Q: What does r²SCAN+rVV10 give for the etch step (*O)Si(CH3)3 + HF(g) + NH3(g) → (*O)SiF(CH3)2 + CH4(g) + NH3(g) (HF replacing CH3, with NH3 as the proton's relay) on trimethylsilyl-passivated SiO2 (101) surface (α-cristobalite model) with 2.4 ≡Si-O-SiMe3 and 2.4 OH per nm² (1.63 nm² supercell)?
A: The lower bound on the transition state's imaginary frequency is 964 cm-1.